Calculated properties

When LiCu3HfTe4 (P-43m) is calculated with DD-r2SCANH with spin-orbit coupling, the calculated band gap is 2.4 eV.
When CrMg4NO4 (I4/mmm, #139) is calculated with r2SCAN+rVV10, the largest atomic moment is 2.41 μB, the magnetisation is 0.00 T and the lead of parallel spins over the best other order is -141 meV per magnetic atom.